Calculated properties

formula, space group, case, functional, remark, result
Mn3RuSn8, P422, -, DFT-PBEsol, -, DOS within ~0.4 eV of EF 0.555 states/eV per atom; spin polarization around the Fermi energy -24.37 %; GH 66.85 GPa; Young's modulus (Voigt–Reuss–Hill average) 163.4 GPa; highest phonon frequency at q = 0 for the cell used in the calculation 230.2 cm⁻¹; largest atomic spin magnetic moment 3.057 μB
GaHfIrMg, F-43m, -, TM, -, average volume per atom 15.9 A^3/atom
LaMgNS, P4/mmm, -, DFT-PBEsol, doubtful: the gap is so narrow that the bands may be inverted, directionally averaged hole effective mass (harmonic mean) 0.474 mₑ
sodium hexachlorozirconate(IV) (Na2ZrCl6), R-3, -, MGGAC, doubtful, me* 3.91 mₑ
Ru2PdPtO8, Immm, -, MS0, -, average volume per atom 10.7 A^3/atom
AsIn4PSb2, Pmm2, "+1% biaxial strain in (001), no Poisson relaxation", DFT-PBEsol, without LO-TO splitting, ω_max(Γ) 271 cm⁻¹
chromium diphosphide (CrP2), P63/mmc, -, PET-OMat-S (machine-learned potential), -, enthalpy of formation -0.34 eV atom⁻¹
Ga2GeS, R-3m, constrained to the Sc2GeS lattice, PET-OMat-S (machine-learned potential), -, frequency of the lowest Γ-point optical mode (negative values denote imaginary frequencies) 59.11 cm⁻¹